{"compound": "ordered Nb₀.₇₅Ta₀.₂₅O₂", "space_group": "#47", "method": "DFT (LDA)", "remark": "doubtful: it includes the strain energy of another functional's geometry", "E_form [eV atom⁻¹]": -3.0}
{"compound": "LaMnRuP2", "space_group": "C2", "method": "DFT-PBEsol", "E_form [eV atom⁻¹]": -1.0}